{"formula": "dimerized Si(100) (2×1) precovered with one H per dimer atom and loaded with an additional 3.4 HCl per nm²", "case": "recoil ejection of SiCl3 from the surface, kick along the outward normal to the group SiCl3 as a whole, which has 1 Si-Si bond to the surface and whose Si lies 1.19 Å below the highest atom, 1.18 nm² cell at 0 K", "xc": "r2SCAN meta-GGA", "length of its Si-Si bond to the surface (before the kick) [Å]": 2.35, "mean Si-Cl bond length within the group (before the kick) [Å]": 2.05, "total Bader charge of the group before recoil [e]": -0.33}